a shorted capacitor of polar (Pca21) Hf0.5Zr0.5O2 (001) between Ti-ended TiN(111) electrodes, 8 cation planes thick, ordered alloy, rock-salt TiN strained to fit the film, abrupt single-domain model, polarization counted from cubic fluorite, with Nb in place of the metal of the electrode's first plane at its top interface, polarized away from the top interface, at the interface that the polarization points toward by r2SCAN+rVV10 (remark: not checked against measurements; the film became distorted at an interface; the film reconstructed here) → areal density of contacts from the film's Zr to the electrode's Ti 13.9 per nm², shortest length of contacts from the film's Zr to the electrode's Ti 2.89 Å, mean length of contacts from the film's Zr to the electrode's Ti 3.37 Å
a shorted capacitor of polar (Pca21) ZrO2 (001) between Ti-ended TiN(111) electrodes, 8 cation planes thick, rock-salt TiN strained to fit the film, abrupt single-domain model, polarization counted from cubic fluorite, with 1/2 O removed and 1/2 F added for each outermost cation at its top interface, polarized toward the top interface, at the interface that the polarization points toward by r2SCAN+rVV10 (remark: not checked against measurements; the film reconstructed here) → areal density of contacts from the film's Zr to the electrode's Ti 25.0 per nm², shortest length of contacts from the film's Zr to the electrode's Ti 2.89 Å, mean length of contacts from the film's Zr to the electrode's Ti 3.26 Å